Calculated properties

When K2GeTe4 (space group P21/c, No. 14) is calculated with r2SCAN+rVV10, the theoretical Eg^dir (with SOC) is 1.30 eV.
When Nb3TeI6Br (space group P3m1, No. 156) is calculated with r2SCAN+rVV10, the theoretical Eg^dir (with SOC) is 0.56 eV.
We ran r2SCAN+rVV10 on ordered In0.5Al0.5Sb (space group I-42d, No. 122) and found that its theoretical Eg^dir (with SOC) is 0.88 eV.
When CuLaTe2 (space group P-421m, No. 113) is calculated with r2SCAN+rVV10, the theoretical Eg^dir (with SOC) is 1.17 eV.
When Tl3AgS2 (space group C2/m) is calculated with r2SCAN+rVV10, the theoretical Eg^dir (with SOC) is 1.20 eV.
We ran r²SCAN on Sr2ZnPoO6 (space group C2/m) and found that its theoretical Eg^dir (with SOC) is 0.87 eV.
We ran r2SCAN+rVV10 on SnCdCs2Br6 (space group Fm-3m, No. 225) and found that its theoretical Eg^dir (with SOC) is 2.23 eV.
When SnMgCa2Cl8 (space group P2/m, No. 10) is calculated with r2SCAN+rVV10, the theoretical Eg^dir (with SOC) is 3.73 eV.
When ScCuBaTe3 (space group P21/m, No. 11) is calculated with r2SCAN+rVV10, the theoretical Eg^dir (with SOC) is 0.23 eV.
We ran r²SCAN on Cs4TeO5 (space group I4) and found that its theoretical Eg^dir (with SOC) is 2.44 eV.
We ran r2SCAN+rVV10 on ZnBa2TeSe5 (space group Cmc21, No. 36) and found that its theoretical Eg^dir (with SOC) is 0.35 eV.
When HgCs2Br2F2 (space group I4/mmm, No. 139) is calculated with r2SCAN+rVV10, the theoretical Eg^dir (with SOC) is 3.04 eV.
We ran r2SCAN+rVV10 on Pb2LiBr4Cl (space group C2/m, No. 12) and found that its theoretical Eg^dir (with SOC) is 2.82 eV.